Computed values

PBE+D3 run on paratellurite (tellurium(IV) oxide), (001) surface, 5.6 Å slab finished: ionization potential = 5.92 eV
PBE run on hafnium titanate (P-421m), (001) surface, 12.3 Å slab finished: ionization potential = 5.23 eV